SnZrSe4 (I-4)
functional: rev-vdW-DF2
C33: 32.31 GPa
C44: 12.13 GPa
ν (Hill average): 0.297
polycrystalline longitudinal sound velocity: 2.499 km s⁻¹
transverse acoustic velocity vT in polycrystalline form: 1.343 km s⁻¹
Debye temperature from elastic wave velocities: 141.7 K